{"compound": "monoclinic Eu(NH3)2Cl2", "space_group": "C2/m", "method": "HSE06 hybrid DFT", "theoretical bandgap [eV]": 2.83}